Simulation summary

Within DFT-PBEsol, Fe4Si3Ge (Im-3m) is found to have a transverse sound velocity vt of the polycrystalline aggregate of 3.663 km/s and a Debye temperature from elastic constants of 554.3 K. The (0001) surface of CsMo3S3 (P63/m) (8.8 Å film) was studied in SCAN+rVV10 (remark: doubtful: the gap is so narrow that the bands may be crossed or inverted), where its computed minimum direct band gap equals 0.127 eV. Within DFT (r2SCAN), MnFe5Ni6 (C2/m) is found to have a formation energy of -0.11 eV atom⁻¹. The (101) surface of Y5RhAu4 (P4/mmm) (10.3 Å film) was studied in hybrid DFT (HSE06) (remark: doubtful), where its electronic DOS in a window of about ±0.2 eV centered on the Fermi energy equals 0.581 states/eV per atom. Within r2SCAN+SOC, lead substituting for aluminum (next to 2 N) in Al3NP2 (Imm2) (1/27 substitution) is found to have a ΔE_sub of 2.79 eV. Within hybrid DFT (HSE06), Cu2MnSiS4 (I-42m) is found to have a computed bandgap energy of 2.59 eV. Within DFT-PBEsol, a neutral Ga vacancy (site 3 of 4) in Ga4Al3AsSb6 (P1) (42-atom cell, from the pure elements) is found to have an energy of formation of 2.11 eV. Within DFT (LDA), quaternary Heusler MnRhCoSn (F-43m) is found to have an electronic DOS in a window of about ±0.2 eV centered on the Fermi energy of 0.346 states/eV per atom, a mean Fermi velocity ⟨vF⟩ of 5.270 10⁵ m/s, a DOS spin polarization near EF of 51.14 % and a largest local spin magnetic moment μ_spin of 3.502 μB. Within PET-MAD-S 1.6 (machine-learned potential), MgPd2As (Pnma) is found to have a volume of 16.7 Å³/atom. The neutral platinum vacancy (site 2 of 4) in Ta2Pt9In (P4/mmm) (relative to the pure elements, supercell of 24 atoms) was studied in DFT (r2SCAN), where its energy of formation equals 1.82 eV. CaF2-type nickel disilicide was studied in hybrid DFT (HSE06), where its computed bandgap energy equals 0.00 eV. Within DFT (r2SCAN), hafnium substituting for copper (site 1 of 2) in kesterite CZTS (1/8 substitution) is found to have a ΔE_sub of 0.19 eV.